Calculated properties

We ran PET-OMat-S (machine-learned potential) on CaNi3Si2 (P6/mmm) and found that its B0 is 126 GPa.
When Cu2Ge2PBi3 (C2) (on the lattice of Cu2Sn2PBi3) is calculated with SOGGA, the near-Fermi-level density of states (DOS, window half-width ≈ 0.2 eV) is 0.304 states/eV per atom.